Task: estimate the r2SCAN result for PtAl2 (space group Fm-3m) (fluorite-type structure, in tension along [221], other stresses relaxed) (remark: past the first instability in r2SCAN).
Answer: shortest Pt-Al distance (among the unstrained crystal's neighbours, at the highest stress) 2.52 Å, longest Pt-Al distance (among the unstrained crystal's neighbours, at the highest stress) 3.20 Å, shortest Al-Al distance (among the unstrained crystal's neighbours, at the highest stress) 2.82 Å and longest Al-Al distance (among the unstrained crystal's neighbours, at the highest stress) 3.49 Å